DFT results

1. reaction of SiHCl3 with Si2H6 to form SiH3SiHCl2 and SiH3Cl in the gas phase: PW6B95-D3(BJ)//ωB97X-D3(BJ) (remark: not checked against measurements) ΔH_rxn at 298 K 7.3 kJ/mol
2. pristine palladium (111) substrate, Cl atom (in ClMoO2; bonded to Mo, and to Pd of the surface) of the adsorbed product of the step MoO2Cl2 → MoO2Cl* + Cl*, at a coverage of 0.95/nm²: PBEsol ΔSCF on r²SCAN+rVV10 geometries (remark: its lab check passed, but had no case like this; the product may have lower forms) BE(Cl 2p3/2) relative to the Fermi edge with single-line experimental calibration 198.48 eV
3. H2S on Si(111) whose top Si atoms each carry one H, not dissociated, surface concentration 0.87E14 cm-2: r²SCAN+rVV10 adsorbate net charge from Bader analysis -0.01 e, change in vacuum level on adsorption 0.03 eV
4. molybdenum disilicide (#139), C11b-type, stress-relaxed (110)[1-11] shear, constant hydrostatic P = 8 GPa, stress and strain referenced to the unsheared crystal at P: r²SCAN true shear stress at a shear strain of 1.4% 2.94 GPa, true shear stress at a shear strain of 3.5% 7.30 GPa, true shear stress at a shear strain of 7% 14.2 GPa, true shear stress at a shear strain of 10.5% 20.6 GPa, true shear stress at a shear strain of 14% 25.9 GPa, true shear stress at a shear strain of 17.5% 30.1 GPa
5. the gas-phase reaction B(NH2)(NMe2)2 → B(NH2)(NMe2) + NMe2: a collision-limit estimate on PBE0-D3(BJ) (remark: not checked against measurements) common logarithm of an upper bound on the high-pressure-limit rate constant in s⁻¹ at 200 °C -27.7, common logarithm of an upper bound on the high-pressure-limit rate constant in s⁻¹ at 300 °C -19.4, common logarithm of an upper bound on the high-pressure-limit rate constant in s⁻¹ at 400 °C -13.5
6. Rh (Fm-3m), Mn on Rh's site: GGA-PBEsol solute local moment 2.7 Bohr magnetons, total magnetization change on defect formation 1.8 Bohr magnetons
7. pseudomorphic Rh on bare MgO(100), 2 monolayers: r²SCAN+rVV10 electronic work function (EWF) 4.37 eV, min. distance, first deposited layer to substrate oxygen atoms 2.30 Å, Bader charge per atom in the first layer -0.11 e, magnitude of the topmost atomic layer's Hirshfeld magnetic moment per atom (spin only) 1.61 Bohr magnetons, d-band center of the topmost atomic layer (E_F = 0) -1.86 eV
8. protonolysis reaction RhH(CO)4(g) + HI(g) → RhI(CO)4(g) + H2(g): r²SCAN-D4//ωB97X-D3(BJ) (remark: the same calculation in ωB97M-V missed its lab check on activation energies) ΔH‡(298 K) relative to separated reactants on the singlet surface 99.1 kJ/mol
9. hexafluorobutadiene adsorbed on a free monolayer of WSe2, coverage 0.66 per nm², intact: r²SCAN+rVV10 adsorbate net charge from Bader analysis -0.04 e, change in vacuum level on adsorption -0.06 eV
10. Zr3Te (I-4), r2SCAN structure: PBEsol + Boltzmann transport with a constant mean free path (remark: not checked against measurements) orbital contribution to the transverse MR ratio (3-axis avg., B·λ = 100 T·nm) 4.0 %, orbital contribution to the transverse MR ratio (3-axis avg., B·λ = 1000 T·nm) 99 %, relative resistivity change from orbital motion in a longitudinal magnetic field, averaged over three axes at Bℓ = 100 T nm 1.6 %, relative resistivity change from orbital motion in a longitudinal magnetic field, averaged over three axes at Bℓ = 1000 T nm 26 %
11. (100) facet of HfF4, reaction Hf* + F* + Hacnac(g) → Hf(acnac)* + HF(g) (acnac = 4-iminopent-2-en-2-olate) at a top Hf atom (originally bonded to 6 F), surface area of 1.52 nm² per cell: ωB97M-V//r²SCAN+rVV10 (remark: not checked against measurements) ΔE_uptake of the ligand -1.25 eV
12. dangling bond on a silicon atom with two nitrogen and one oxygen nearest neighbors, in the vicinity of the Si4O5N2/Si(001) interface, 4.1 Å into the a-Si4O5N2 from interface 1: TASK (remark: one site in one model; the same calculation in HSE06 missed its lab check) spacing of the (q/q−1) and (q+1/q) charge transition levels, U_eff = ε(q/q−1) − ε(q+1/q), at q = 0 1.74 eV
13. nickel monosilicide (#62), P trapped at a vacancy of Si, 6 Ni and 2 Si around the P atom, energy to form the vacancy counted, P2 gas as the P source, removed Si placed in a pure Si reservoir: r²SCAN+rVV10 on rescaled r²SCAN geometries (remark: not checked against measurements) solution energy without ZPE correction -0.97 eV, dissolution energy with r2SCAN zero-point correction -0.93 eV
14. O vacancy with added F near the amorphous Al2O3/amorphous InGaZnO4 interface, 0.2 Å into the a-InGaZnO4 from interface 1: HSE (remark: one site in one model; a lower structure may be missing; not checked against measurements) binding energy relative to interstitial F 6.3 Å into amorphous InGaZnO4, bound positive, Fermi level at the amorphous InGaZnO4 valence band edge -1.02 eV, energy to release F to an interstitial site 6.3 Å into amorphous InGaZnO4, Fermi level at mid-gap of amorphous InGaZnO4 1.61 eV
15. antipolar Pbca phase of HfO2 with 6.25% Ce substitution on the cation sublattice, coherent with the (001) plane of the polar phase at -1% biaxial strain, in its own most stable orientation, one SQS supercell (Hf30Ce2O64): HSE06 on r²SCAN+rVV10 geometries (remark: not checked against measurements) total energy difference with respect to the Pca2_1 ferroelectric film -16.8 meV per formula unit
16. α-cristobalite SiO2(101) with 4.9 single silanols per nm², C atom (in C6H20HfN3O3Zr; bonded to 3 H and N; one of 6 alike) of the adsorbed product of the step Hf-O-H* + Zr(NMe2)4 → Hf-O-Zr(NMe2)3* + HNMe2 (earlier: HfCl4 binds at O-H and loses Cl as HCl, then H2O replaces the grafted group's Cl with OH, releasing HCl (three times)), coverage 0.61 per nm²: PBEsol ΔSCF on r²SCAN+rVV10 geometries (remark: its lab check passed, but had no case like this; the product may have lower forms) C 1s core-level binding energy (CLBE, from the surface's pre-adsorption vacuum level, aligned to one measured peak) 290.71 eV